[harmonic transition-state theory on rev-vdW-DF2] Al(CH3CH(CH2)CH3)F2* → AlF2* + CH3CH(CH2)CH3* over the Al/Ru-terminated RuAl (110) surface (remark: this method missed its lab check on barriers): lg(k_fwd/s⁻¹) at 200 °C = 11.6, lg(k_fwd/s⁻¹) at 300 °C = 11.8, lg(k_fwd/s⁻¹) at 400 °C = 11.9, log10 of the reverse rate coefficient in s⁻¹ per surface site at 300 °C, for unit coverages of the reacting species = 9.5, log10 of the reaction probability per gas-surface collision at 300 °C = 0.0
[r²SCAN] amorphous Ga-Zn oxide (Ga:Zn = 1:5), Zn atom (bonded to 4 O; 3.56 Å from the defect) at an O vacancy holding one H (charge +1; as H on metal; the missing O was bonded to 5 Zn; nearest metals Zn at 1.9 Å, Zn at 2.3 Å, Zn at 2.3 Å, Zn at 2.4 Å and Zn at 2.7 Å) (remark: such values missed their lab check; a learned potential made the glass): C_Q (e²qQ/h) of ⁶⁷Zn = -21.6 MHz, asymmetry ηQ of the quadrupole coupling tensor = 0.45
[rev-vdW-DF2] SiO2(101) (α-cristobalite, 4.9 single silanols/nm²), band of the O-H stretch of hydrogen-bonded OH bonded to La and Si (the higher in wavenumber of 2 such; one mode per cell) at the reacting site before the step La-O-H* + Hf(NMe2)4 → La-O-Hf(NMe2)3* + HNMe2 (earlier: LaCp3 binds at O-H and loses Cp as CpH, then H2O replaces the grafted group's Cp with OH, releasing CpH (twice)), 1.6 nm² supercell (remark: not checked against measurements; other bonds also changed, which the equation doesn't show): IIR per cell (E ⊥ surface) = 400 km/mol
[DD-PBE0 on HSE06 geometries] ordered Hf0.5Zr0.5O2 (space group Pc), W(Hf)-F(O) pair, polar orthorhombic phase, Hf and Zr in alternate (001) planes, charge +1, spin 1, on the O site with 2 Hf and 1 Zr at a mean 2.11 Å, about C1 symmetry, nucleus: O with 1 W at 2.07 Å, 2 Zr at 2.15 to 2.28 Å and 1 Hf at 2.23 Å, 2.07 Å from the atom with the most spin (remark: the sign means little, as η is near 1): e²qQ/h for ¹⁷O = -1.55 MHz
[binary-encounter-Bethe (BEB) theory on G0W0 levels//ωB97X-D3(BJ)] gaseous Te(iPr)F, name: fluoro(isopropyl)tellurium (remark: not checked against measurements): total ionization cross section at an incident electron energy of 70 eV = 14.8 Å², total ionization cross section at an incident electron energy of 100 eV = 14.3 Å², total ionization cross section at an incident electron energy of 200 eV = 11.3 Å², total ionization cross section at an incident electron energy of 500 eV = 6.60 Å², total ionization cross section at an incident electron energy of 1000 eV = 4.00 Å²
[RPBE//r2SCAN+rVV10] clean Ge(111)-(2×2) with adatoms, reaction PCl3(g) → PCl2* + Cl* (dissociative adsorption; PCl2 goes to the Ge adatom and Cl to the Ge rest atom) at an adatom and the nearest rest atom (bare Ge and bare Ge), surface cell area 1.66 nm² (remark: r2SCAN+rVV10 missed its lab check on barriers; a barrierless path may exist): ΔE‡ (from the adsorbed state) = 0.43 eV, relative energy of the transition state (zero = separated reactants) = 0.70 eV, reverse activation energy = 1.54 eV, max(Ej − Ei) over all states i and later states j of the reaction path = 0.70 eV
[LC-ωPBE-D3(BJ)/SMD//B3LYP-D4] the aqueous cleavage of the Si-H bond of SiH2(GeH3)-H (a cluster model of SiGe) by water (helped by H3PO4), 3 further explicit waters, etchant at 1 mol/L, direct path with no adduct (remark: this method missed its lab check): Gibbs free energy of the reactant complex relative to the separated reactants at 25 °C = 24.0 kJ/mol, relative Gibbs free energy of the TS for Si–O formation, Si–H cleavage and 4 H transfers at 25 °C (separated reactants = 0) = 132.8 kJ/mol, Gibbs energy ΔG of the post-reactive complex relative to the reactants at infinite separation (25 °C) = -23.8 kJ/mol
[r2SCAN ΔSCF] amorphous InGaO_x (In/Ga = 1/5), O atom (of a hydroxyl; neighbours Ga at 1.90 Å (which has 4 O), Ga at 2.06 Å (5 O); H at 0.977 Å; 0.98 Å from the defect) at interstitial H (charge +1; as a hydroxyl; nearest metals Ga at 2.4 Å, Ga at 2.6 Å, Ga at 2.9 Å, Ga at 2.9 Å and In at 3.1 Å) (remark: a learned potential made the glass; includes a lasting rearrangement of the glass; without the cell's charged background, about 0.2 eV higher per unit of positive charge): O 1s core-level shift (CLS) from the mean O binding energy in the pristine film = 1.45 eV
[r²SCAN] amorphous InGaZnO4, In atom (with a share of the trapped electrons; neighbours O at 2.09, 2.15, 2.19 and 2.45 Å; nearest metal Zn at 2.65 Å; 1.82 Å from the defect) at an O vacancy holding one H (charge -1; as H on metal; the missing O was bonded to 2 In, 1 Ga and 1 Zn; nearest metals In at 1.8 Å, Zn at 1.9 Å, Ga at 2.3 Å, In at 2.6 Å and Zn at 3.0 Å) (remark: a learned potential made the glass; it may ionize in a larger cell; metals trap two of the electrons, and in HSE06 such forms are almost never as stable as charge +1): gain ΔNs in sphere-integrated s-state occupation, referenced to the same atom in the defect-free system = 0.16
[LAK on r2SCAN geometries] amorphous InGaO_x (In/Ga = 1/1), O atom (bonded to 2 In and 1 Ga; 2.63 Å from the defect) at an O vacancy with one H 3.2 Å away (charge -1; as H on metal; the missing O was bonded to 3 In and 1 Ga; the metals nearest to the vacant site are Ga at 1.7 Å, In at 1.8 Å, In at 2.5 Å, Ga at 3.6 Å and Ga at 3.7 Å) (remark: such values missed their lab check; a learned potential made the glass; metals trap two of the electrons, and in HSE06 such forms are almost never as stable as charge +1): NQCC C_Q for ¹⁷O = 5.19 MHz
[r2SCAN+rVV10//rev-vdW-DF2] the reaction SiI3CH3* → CH3* + SiI3* on Sc/Si-terminated ScSi(010) (axes c < a < b) (remark: the same calculation in rev-vdW-DF2 missed its lab check; it probably has a faster way to split; only an estimate, as no saddle converged; a reactant or product has no intact minimum): transition-state energy referenced to the vapour-phase reactant = -1.02 eV
[PBEsol on HSE06 geometries] Al2O3 on (0001)-oriented GaN, interstitial H (charge -1; 3.3 Å into the amorphous Al2O3 from the interface at the Ga face (0001) of GaN; nearest its centre are H at 0.0 Å, Al at 1.6 Å and Al at 1.7 Å) in a stack (remark: atoms' shifts narrowly missed their lab check; one small model of the interface; the glass has partly ordered; includes a wider rearrangement of the stack): defect-induced initial-state Al 2p CLS of a single atom at 2.5 Å from the centre of the defect = -0.15 eV, initial-state O 1s core-level shift (CLS) in binding energy due to the defect for a single atom at 2.6 Å from its centre (lower in value of 2 inequivalent sites there) = 0.11 eV, initial-state O 1s BE shift due to the defect for the atom with the higher of 2 distinct values 2.6 Å from its center = 0.24 eV, defect-induced initial-state Al 2p CLS of a single atom at 2.8 Å from the centre of the defect = -0.20 eV, initial-state Al 2p core-level shift (CLS) in binding energy due to the defect for a single atom at 2.9 Å from its centre (lower in value of 2 inequivalent sites there) = -0.39 eV, initial-state Al 2p BE shift due to the defect for the atom with the higher of 2 distinct values 2.9 Å from its center = -0.15 eV